Calculated properties

## ZrNBr, two-dimensional structure, two layers, turned 180°, Br over N
PBE+D3(BJ) results
calculated smallest direct gap: 2.036 eV

## LiAgF2 [P63/mmc]
PET-MAD-S 1.6 (machine-learned potential) results
formation energy: -2.2 eV/atom

## CuGaSeS [I212121], 3 + 3 superlattice
GGA-PBE results
electron effective mass: 0.06 m_e

## CsAuO [Cmcm, No. 63]
GGA-PBEsol results
remark: doubtful
hole mass (harmonic mean over directions): 1.846 m_e

## ZB GaAs
WC results
calculated band gap: 0.4 eV
expt.: band gap = 1.43 eV (sphalerite, at Γ)

## TaMo [Pm-3m, No. 221], 1 + 1 superlattice
GGA-PBEsol results
density: 14.07 g/cm³
mean distance to the nearest neighbour: 2.769 Å
lattice constant a: 3.197 Å
mean distance from Mo to its 8 nearest neighbours: 2.769 Å
mean distance from Ta to its 8 nearest neighbours: 2.769 Å

## Nb2Mo2W2IrPt [P1, No. 1], 4 + 4 superlattice
PET-OMat-S (machine-learned potential) results
volume: 16 Å³/atom

## Mg2ZnCuO4 [P-6m2], 1 + 1 superlattice
SevenNet-0 (machine-learned potential) results
shear modulus (Hill average): 33.08 GPa
Young's modulus (Hill average): 91.59 GPa
elastic constant C11: 153.6 GPa
elastic constant C12: 130.4 GPa
elastic constant C13: 101.1 GPa
elastic constant C33: 218.8 GPa

## WMoSeSTe2 [P3m1, No. 156], 2 + 2 superlattice
LDA results
remark: doubtful: the gap is so narrow that the bands may be inverted
electron effective mass: 0.96 m_e

## Mg2CdAs2 [P-4m2]
r2SCAN+D3(BJ) results
density of states within about 0.4 eV of the Fermi level: 0.096 states/eV per atom

## HfNbSi2C4 [P3m1, No. 156], 2 + 2 superlattice
PET-OMat-S (machine-learned potential) results
volume: 13 Å³/atom

## TaVCo6 [Cmme, No. 67], 2 + 2 superlattice
GGA-PBE results
density of states within about 0.4 eV of the Fermi level: 1.133 states/eV per atom
spin polarisation near the Fermi level: -30.50 %
largest spin moment on one atom: 1.073 μB

## MnCoAs2P2 [P2, No. 3], 2 + 2 superlattice
GGA-PBEsol results
density of states within about 0.4 eV of the Fermi level: 0.412 states/eV per atom
spin polarisation near the Fermi level: -36.23 %
largest spin moment on one atom: 0.613 μB

## ZrSnSe4 [Cmmm, No. 65]
GGA-PBEsol results
volume: 26 Å³/atom

## ZrSnS2Se2 [C2, No. 5], 1 + 1 superlattice
mBJ results
calculated band gap: 1.5 eV

## Bi2SSe2, two-dimensional structure, two layers, parallel, Se over Se
HSE06+D3(BJ) results
ionization potential: 6.1 eV

## CuAu-ordered Ga0.5Al0.5As
GGA-PBE results
remark: doubtful
electron effective mass: 0.08 m_e

## ordered PdSi0.25Ge0.75 [Pm, No. 6]
PET-OMat-S (machine-learned potential) results
bulk modulus: 126 GPa

## Fe2CoNiB4 [Pm, No. 6], 1 + 1 superlattice
TPSS results
calculated band gap: 0.0 eV

## CsAgO [Cmcm, No. 63]
HSE06@PBE results
calculated band gap: 2.6 eV

## AlAg [P4/mmm, No. 123], 1 + 1 superlattice
r2SCAN+rVV10 results
density of states within about 0.4 eV of the Fermi level: 0.336 states/eV per atom
Drude plasma energy (mean over directions): 8.161 eV
Drude plasma energy (in the basal plane): 8.142 eV
Drude plasma energy (along c): 8.200 eV
resistivity times mean free path, ρλ (mean over directions): 8.710 10⁻¹⁶ Ω m²
resistivity times mean free path, ρλ (in the basal plane): 8.631 10⁻¹⁶ Ω m²

## Ti4GaSn [P-3m1, No. 164], 2 + 2 superlattice
MACE-MPA-0 (machine-learned potential) results
shear modulus (Hill average): 65.26 GPa
Young's modulus (Hill average): 168.4 GPa

## Ti2MoWC2 [P3m1], 1 + 1 superlattice
r²SCAN results
remark: doubtful: it includes the strain energy of another functional's geometry
formation energy: -0.5 eV/atom

## Al2GeI2, sheet
PBE+D3(BJ) results
calculated band gap: 0.0 eV